When a free pair of neutral molybdenum and iodine atoms (vs. E_cm, classical scattering on the repulsive part of V(r), lowest state found) is calculated with scalar-relativistic r2SCAN (remark: not checked against measurements), the elastic momentum-transfer cross section Q_m at 100 eV is 5.69 Å², the elastic momentum-transfer cross section Q_m at 300 eV is 3.56 Å², the elastic momentum-transfer cross section Q_m at 1000 eV is 1.93 Å² and the elastic momentum-transfer cross section Q_m at 3000 eV is 1.05 Å². When hydrogen interstitial in melt-quenched amorphous InGaZnO4 (3 K/ps) (model 6 (168 atoms/cell), Fermi level at E_C, reservoir ½H2) is calculated with HISS (remark: a learned potential made the glass; not checked against measurements), the site-minimum formation energy, charge +1 is -0.92 eV, the E_form at the most stable site (q = -1, hydride only for q = -1) is 0.43 eV and the minimum E_form over sites (q = -1, hydroxyl next to 2 trapped electrons) is -0.13 eV. When an In atom (bonded to 6 O; 3.25 Å from the defect) at interstitial H (charge +1; as a hydroxyl; nearest metals In at 2.5 Å, In at 2.6 Å, In at 2.8 Å, In at 2.9 Å and In at 2.9 Å) in amorphous In-Ga oxide (In:Ga = 3:1) is calculated with HSE06 on r2SCAN geometries (remark: such values missed their lab check, which had only other elements; a learned potential made the glass), the ¹¹⁵In NQCC (C_Q) is 187 MHz. When the reaction of HF with SiF3–OGe(OH)3 (model compound for oxidized SiGe) that cleaves the Si–O linkage in aqueous solution (with 3 extra explicit water molecules and 1 M etchant, via an associative route) is calculated with ωB97M-V/C-PCM//B3LYP-D4 (remark: this method missed its lab check), the relative Gibbs energy of the pre-reactive complex (25 °C, separated reactants as zero) is 19.2 kJ mol⁻¹, the ΔG_TS1 relative to the sum of the isolated reactants (Si–F bond making, T = 25 °C) is 42.5 kJ mol⁻¹, the Gibbs energy change from the separated reactants to the first intermediate (adduct) at 25 °C is 2.0 kJ mol⁻¹, the G_rel of the second TS (H transfer and Si–O bond formation, 25 °C, zero at the isolated reactants) is 22.5 kJ mol⁻¹, the relative Gibbs energy of the adduct INT2 (25 °C, separated reactants as zero) is 9.9 kJ mol⁻¹ and the relative Gibbs energy of the third transition state (hydrogen transfer, 25 °C, separated reactants = 0) is 8.9 kJ mol⁻¹. When a free-standing (100) film of 6 cation layers cut from polar orthorhombic (Pca21) Hf0.5Zr0.5O2 (polar axis c, Hf and Zr in alternate planes, bare) is calculated with one-shot HSE06 on r2SCAN+rVV10 orbitals and geometries (remark: this method missed its lab check; the k-mesh can miss a band edge), the ionization energy (IE) from the bulk VBM at the face with positive polarization charge is 8.54 eV and the ionisation energy from the bulk band edge (polarisation's negative face) is 8.73 eV. When the nearest metal to an H on metal at an O vacancy holding one H (charge -1; with two electrons trapped on metals) in amorphous In-Ga-Zn oxide (In:Ga:Zn = 2:1:2) is calculated with LAK on r2SCAN geometries (remark: such values missed their lab check, which had only other elements; a learned potential made the glass; most sites may ionize in a larger cell; some sites aren't minima in HSE06; some sites include a lasting rearrangement of the glass; most sites are probably less stable than at charge +1), the ¹¹⁵In NMR quadrupolar coupling magnitude abs(C_Q), averaged over 5 In sites is 293 MHz, the ¹¹⁵In C_Q magnitude (min. of 5 In sites) is 175 MHz, the max. absolute ¹¹⁵In QCC (C_Q, 5 In sites) is 495 MHz and the standard deviation (1σ) of the magnitude of the ¹¹⁵In quadrupolar coupling constant C_Q over 5 In sites is 134 MHz. When an O atom (bonded to 2 Ga and 1 Zn; 3.11 Å from the defect) at an O vacancy holding two H (charge +2; as one H on metal and a hydroxyl; the missing O was bonded to 1 Ga and 3 Zn; nearest metals Zn at 1.8 Å, Zn at 1.9 Å, Zn at 2.1 Å, Ga at 2.4 Å and In at 3.4 Å) in amorphous 1:2:1 indium-gallium-zinc oxide is calculated with LAK on r2SCAN geometries (remark: such values missed their lab check; a learned potential made the glass), the ¹⁷O QCC (C_Q) is -4.99 MHz. When a freestanding (111)-oriented ZrO2 thin film 5 cation layers thick, cut from the ferroelectric orthorhombic Pca2_1 phase (c-axis polarization, 46 Å² cell, 3 H2O added to each surface, 1 H⁺ relocated from the positively poled to the negatively poled surface) is calculated with LDA on r2SCAN+rVV10 geometries (remark: not checked against measurements), the surface energy σ (mean of both faces, relative to the crystal and free H2O at 0 K) is -0.29 J/m², the ΔE vs. bulk m-phase (P21/c) and free H2O at 0 K is -43.7 meV per cation, the bulk energy of the parent phase with respect to monoclinic P21/c bulk is 40.1 meV per cation and the E_ads(H2O) per cell vs. the bare slab (negative = favourable) is -10.439 eV. We ran r2SCAN+rVV10 on Hf substituting for Mo adjacent to V_S in free-standing monolayer 2H-MoS2 (remark: such values missed their lab check) and found that its (+1/0) thermodynamic transition level above the valence band edge is -0.21 eV, its (+1/0) thermodynamic transition level below the conduction band edge is 1.97 eV, its CTL (+1/0) w.r.t. vacuum is -6.37 eV, its (0/-1) thermodynamic transition level above the valence band edge is 0.73 eV, its (0/-1) thermodynamic transition level below the conduction band edge is 1.04 eV and its CTL (0/-1) w.r.t. vacuum is -5.43 eV. We ran DD-PBE0 on r2SCAN geometries on an extra Mg atom in porous organosilicate dielectric (SiCOH) with 2 CH3 : 3 Si (q = +2 e, Fermi level in mid-gap, arithmetic mean over the global-minimum sites of the cells) (remark: not checked against measurements; the glass is a bond-switching model) and found that its solution energy relative to an isolated Mg atom is -2.39 eV. We ran DD-r2SCAN on substitutional B on the Ge site neighboring a missing Si atom in zincblende SiGe (atomically ordered alloy, net magnetization 2 μB/cell (q = -1), 1 μB/cell (q = -2)) (remark: the spin is unsure; the pair isn't bound at some charges) and found that its generalized coordinate change ΔQ, charge states -1/-2 is 2.63 amu^½ Å and its maximum atomic displacement between charge states -1 and -2 is 0.14 angstrom. We ran r2SCAN ΔSCF on HSE06 geometries on a Si atom (bonded to 4 O at 1.62 to 1.65 Å; 4.6 Å from the defect's centre; 0.6 Å into the amorphous SiO2 from the interface) at interstitial H (charge +1; 1.5 Å into the amorphous SiO2 from the interface) in a stack of m-phase HfO2(001) on an amorphous SiO2 layer (remark: atoms' shifts narrowly missed their lab check; one small model of the interface; the frozen core made Si's shifts 12% too large in test molecules) and found that its ΔE_B(Si 2p) referenced to the average line position inside the a-SiO2 layer without the defect is -0.27 eV. When atomic Br adsorbed on Mo/Si-terminated tetragonal MoSi2(110) is calculated with rev-vdW-DF2, the ΔE_ZPE,ads is 0.02 eV, the sum of net atomic Bader charges over the adsorbate is -0.51 e, the Δφ on adsorption at 1.25 nm² per adsorbate is 0.42 eV and the highest-frequency harmonic mode of the adsorbate is 167 1/cm. When an O atom (neighbours In at 2.08 Å (which has 5 O), Zn at 2.12 Å (5 O), Zn at 2.15 Å (4 O), In at 2.21 Å (5 O); 2.87 Å from the defect) at an O vacancy (charge +2; the missing O was bonded to 2 In and 2 Zn; nearest metals In at 1.6 Å, Zn at 2.8 Å, In at 2.8 Å, Zn at 3.2 Å and Zn at 3.2 Å) in amorphous In-Zn oxide (In:Zn = 1:3) (1 eV broadening, energy scale calibrated to ZnO's measured peak) is calculated with r2SCAN with a full core hole (remark: such values missed their lab check; a learned potential made the glass; includes a lasting rearrangement of the glass), the O K-edge absorption onset at a cross section of 0.25 Mb is 531.20 eV, the center of gravity of the O K-edge absorption from 528 to 548 eV is 538.10 eV, the O K-edge NEXAFS peak position (1st of 3) is 532.6 eV, the photon energy of O K-edge absorption peak 2 of 3 is 534.8 eV and the energy of the 3rd of 3 absorption maxima at the oxygen K edge is 538.2 eV. When the reaction WCl5 → WCl4* + Cl* on OH-terminated amorphous HfO2 (6.7 OH nm⁻²) (supercell area 1.19 nm², p_gas = 10 Pa) is calculated with transition-state theory on r2SCAN+rVV10 (remark: this method missed its lab check on sticking probabilities; a higher saddle may lie on the way; includes a rearrangement of the surface; one patch of a glass that a learned potential made; other bonds change too), the Arrhenius activation energy at 250 °C, relative to the adsorbed state is 0.38 eV, the lg(A/s⁻¹) for the forward reaction of the adsorbed reactant, T = 250 °C is 11.9, the log10(k/s⁻¹) from the adsorbed state at 250 °C is 8.2 and the log10 of the gross forward rate per site in s⁻¹ at 250 °C, not corrected for the reverse reaction is 4.1. When substitutional Sn on the Si site in zincblende SiC is calculated with DD-RSH-CAM, the d_min(Sn–C), q = 0 is 2.08 angstrom and the off-centre displacement of the Sn atom at charge 0 is 0.00 angstrom. When Lu-doped m-ZrO2 (P21/c), 6.25 cat% Lu, with 1.56% compensating O vacancies (epitaxially strained to the (001) plane of the polar phase at -2% biaxial strain, in its own lowest-energy orientation, single Zr30Lu2O63 SQS) is calculated with r2SCAN+rVV10, the effective number of nearest neighbors of Lu is 6.2, the average first-shell bond length of Lu is 2.186 angstrom, the effective number of nearest neighbors of Zr is 6.6, the average first-shell bond length of Zr is 2.121 angstrom, the effective number of nearest neighbors of O is 3.4 and the average first-shell bond length of O is 2.124 angstrom. When the aqueous ligand substitution [MoO2Cl(OH)(H2O)2] + H⁺ + Cl⁻ → [MoO2Cl2(H2O)2] + H2O is calculated with PBE0-D3(BJ)/SMD//B3LYP-D4 with no outer waters and a literature proton hydration energy (remark: not checked against measurements, and ωB97M-V/SMD's mean absolute error on binding constants is 8.1 log units), the decadic logarithm of K_eq at 25 °C is 6.2. We ran DFT-PBEsol on the band of the symmetric C-H stretch of CH2 bonded to two C (mixed with the symmetric C-H stretch of CH3 bonded to C; one mode per cell) at the reacting site after the step O-H* + Si(nPr)Cl3 → O-Si(nPr)Cl2* + HCl on OH-terminated α-cristobalite SiO2(101) with 4.9 single Si-OH groups per nm² (cell area 1.6 nm²) (remark: not checked against measurements; the product may have lower forms) and found that its infrared intensity per cell for polarization perpendicular to the surface is 9.9 km/mol. We ran optB88-vdW on rev-vdW-DF2 geometries on an ordered monolayer of the sulfonic acid C18H38O3S (R-SO3H → RSO3* + ½ H2, R = octadecyl) on clean Mo(110) single-crystal surface (remark: not checked against measurements; a small difference, which magnifies errors) and found that its differential reaction energy per molecule from 3.58 to 4.09 molecules/nm² (negative = favorable) is -4.7 eV and its differential reaction energy per molecule from 4.09 to 4.77 molecules/nm² (negative = favorable) is -5.1 eV. When an ordered monolayer of the thiol C7H8S (R-SH → RS* + ½ H2, R = benzyl) on clean Ru(0001) single-crystal surface (surface density 3.97 molecules per nm², 2 in each cell) is calculated with BEEF-vdW on rev-vdW-DF2 geometries (remark: not checked against measurements), the monolayer formation energy per molecule from the uncoated substrate and the vapor (negative values favorable) is -1.96 eV and the bare-surface work function Φ_0 is 5.24 eV. We ran HSE06-D3(BJ)//r2SCAN+rVV10 on the reaction Cu(py)* + 2 Cl* → Cu vacancy + CuCl2(py)(g) (py = pyridine) at a top Cu atom (originally bonded to 4 Cl) on CuCl2 surface with (001) orientation (1.67 nm² surface cell) (remark: not checked against measurements; a lower magnetic state may exist; a state may be metastable; its electronic state is in doubt) and found that its desorption energy (E_des) of the etch product is 2.42 eV. When SiMe4 adsorbed on Ge(100)-(2×1), with one Cl on each dimer atom (coverage 0.78 per nm², intact) is calculated with RPBE-D3//r2SCAN+rVV10 (remark: not checked against measurements), the adsorption energy (negative if bound) is -0.28 eV. When HfO2:(Gd,Nb) in the polar Pca2₁ phase, on 3.12% and 3.12% of cation sites respectively (no applied stress, Hf30GdNbO64 quasirandom supercell (one configuration), homogeneous reversal via polar-spacer layer interchange) is calculated with HSE06 on r2SCAN+rVV10 geometries (remark: not checked against measurements; may be too low, as this method's own top may lie elsewhere; another path to the same state is lower), the ferroelectric switching barrier is 40.5 meV per formula unit.